DFT results

## Zr3N2(01-12) slab in R-3c
GGA-PBEsol results
electron work function: 3.0 eV